Calculated properties

| crystal | space group | system | method | remark | result | expt. |
|---|---|---|---|---|---|---|
| delafossite AgLuO2 | - | - | the study of doping limits (r2SCAN, against HSE06's band edges) | - | n-type doping limit below the CBM 1.28 eV; E_pin(p-type) − E_VBM 0.02 eV | - |
| VS3 | P21/m | (10-3) surface | r2SCAN+D4 | - | surface formation energy 0.2 J/m² | - |
| Ta2ReTc | Fm-3m | - | DFT (r2SCAN) | - | crystallographic density Dx 16.69 g/cm3; energy relative to competing phases -2 meV atom⁻¹; cohesive energy (E_coh) 7.97 eV per atom; DOS at EF 0.24 per eV per atom | - |
| triclinic Al7MoO48Y24 | #1 | - | DFT (r2SCAN) | - | formation energy per atom -3.7 eV per atom | - |
| cubic Cu2ZnZr | #225 | (331)-oriented surface | DFT (r2SCAN) | - | surface formation energy 1.9 J/m² | - |
| rhombohedral BaF6Se | #166 | - | DFT (r2SCAN) | - | cell volume per atom 15 Å^3/atom | - |
| triclinic Li6Mn2O7 | #2 | - | hybrid DFT (HSE06) | - | computed VBM–CBM gap 3.7 eV | - |
| triclinic ordered Hf0.25Zr0.75O2 | #1 | - | G0W0@r2SCAN | - | computed smallest vertical QP gap minus fundamental QP gap (G₀W₀ without e–h interaction) 0.22 eV | - |
| NaBO2 | R-3c | - | DFT (r2SCAN) | - | crystallographic density Dx 2.54 g/cm3; energy relative to competing phases -27 meV atom⁻¹; cohesive energy (E_coh) 5.67 eV per atom | density = 2.464 g/cm³ (hexagonal) |
| tetragonal AgCdInMgTe4 | #82 | - | r2SCAN+rVV10 | - | computed VBM–CBM gap 1.3 eV | - |
| Ba2CdTe3 | Pnma | gap: HSE06, wavelength: 589, thickness: 500 | r2SCAN+rVV10 with independent particles and HSE06's gap, at 589 nm | - | n at 589 nm (for ħω < direct Eg) 2.83; double refraction at 589 nm (if that is longer than the direct-gap wavelength) 0.009 | - |
| CdSnSbP | Cc | - | the study of doping limits (r2SCAN+rVV10, against HSE06's band edges) | - | n-type doping limit below the CBM -0.28 eV; E_pin(p-type) − E_VBM -0.08 eV | - |
| hexagonal Al3Cu2Sr | #191 | (0001)-oriented surface | DFT (r2SCAN) | on the SrCu2 side of (0001), with the saddle 0.18 eV below the gas | kinetic barrier to dissociative adsorption of H2O gas with the r2SCAN meta-GGA 0.00 eV | - |
| orthorhombic BaLa3Te4 | #65 | - | r2SCAN+rVV10 | 100% if the elements aren't told apart | fraction of the Wulff shape covered by the predominant {hkl} family 67 % | - |
| tetragonal C4Nb4Ti | #87 | (001)-oriented surface | DFT (r2SCAN) | on (001), next to Nb | Ea(NH3* dissociation, r2SCAN) 1.11 eV; kinetic barrier to dissociative adsorption of NH3 gas with the r2SCAN meta-GGA 0.15 eV; transition-state energy ETS for dissociative adsorption of NH3 (r²SCAN) 0.148 eV | - |
| cubic Ga2HgO4 | #227 | - | r2SCAN+rVV10 | - | bulk modulus B 181 GPa | - |
| L12 Al3Ti | #221 | Fe at an interstitial site (Fe_{i}) | DFT (r2SCAN) | - | E_bind (single Fe interstitial) -1.91 eV; relaxation volume Ω_rel of an interstitial iron atom 14.1 Å3; total magnetic moment of the cell with one extra Fe atom relative to the pristine cell 0.00 μB | - |
| tetragonal In2MgO4 | #91 | - | hybrid DFT (HSE06) | - | computed VBM–CBM gap 3.1 eV | - |
| tetragonal AgRuTi4 | #123 | - | DFT (r2SCAN) | - | cell volume per atom 16 Å^3/atom | - |
| monoclinic AuI4Li | #14 | neutral missing I atom (V_{I}), iodine-rich environment | r2SCAN+rVV10 | - | energy of formation 1.1 eV | - |
| orthorhombic ordered W0.5Mo0.5 | #65 | (111)-oriented surface | DFT (r2SCAN) | - | WF 4.7 eV | - |
| cubic CoNi3Si8 | #221 | dilute Ti solute | DFT (r2SCAN) | - | heat of solution of titanium on the cobalt sublattice 1.27 eV; ΔH_sol(Ti on Co site) at saturation 2.91 eV; Ti_Co defect relaxation volume ΔV_rel 18.1 Å3 | - |
| hexagonal BaGaGe | #187 | - | DFT (r2SCAN) | - | total magnetic moment per atom 0.0 Bohr magnetons per atom | - |
| monoclinic Ba2O6TeZn | #12 | - | DFT (r2SCAN) | - | cell volume per atom 14 Å^3/atom | - |